First-principles data

* Ti2BeN (space group #63): PBEsol rigidity modulus 122 GPa, elastic modulus 297 GPa
* SrPdSn2O6 (space group #65): r2SCAN+rVV10 rigidity modulus 76 GPa, elastic modulus 199 GPa
* YZn(PO4)(SO4) (space group #119): r²SCAN rigidity modulus 47 GPa, elastic modulus 124 GPa
* HfSiSe (space group #129): r2SCAN+rVV10 rigidity modulus 72 GPa, elastic modulus 178 GPa